ωB97M-V/SMD//B3LYP-D4 run on first intermediate in the aqueous cleavage of the Ti-O bond of Ti(OSiH3)2(OH)-OSiH3 (a cluster model of a silicate of Ti) by HF, 3 further explicit waters, etchant at 1 mol/L, a path on which the metal first binds the new group; at this point: with the bond whole and a new group other than water on the metal finished: Wiberg index of the scissile Ti–O bond to the leaving group = 0.83, net atomic charge of the titanium centre from intrinsic atomic orbitals = 1.49 e, intrinsic atomic orbital (IAO) charge of the departing oxygen = -0.90 e, new-bond Ti–F Wiberg index = 0.65
ωB97M-V/SMD//B3LYP-D4 run on the fourth transition state in the aqueous cleavage of the Ti-O bond of Ti(OH)3-OSi(OH)3 (a cluster model of a silicate of Ti) by H3PO4, 3 further explicit waters, etchant at 1 mol/L, a path on which the metal first binds the new group; at this point: Ti-O breaks finished: Wiberg index of the scissile Ti–O bond to the leaving group = 0.09, net atomic charge of the titanium centre from intrinsic atomic orbitals = 1.50 e, intrinsic atomic orbital (IAO) charge of the departing oxygen = -0.90 e